With r2SCAN+rVV10, we obtain for the reaction Si-N + HF → Si-F + H-N of one molecule with one Si-N bond in Si-rich hydrogenated amorphous silicon nitride (a-SiN:H, 13 at.% H, Si52N56H16 supercell) (at one 1.78 Å bond picked for a low transition state, with the attacked Si bonded to 3 N and 1 Si, and the leaving N to 3 Si at angles of 103° and 113° to the bond, with the molecule beside it, before it reacts) (remark: the glass is a bond-switching model) a net Bader charge of the silicon atom under attack of 2.68 e, a net Bader charge on the departing N of -2.29 e, a Bader charge q of the F from the incoming molecule of -0.80 e and an AIM charge on the hydrogen atom being transferred of 0.72 e.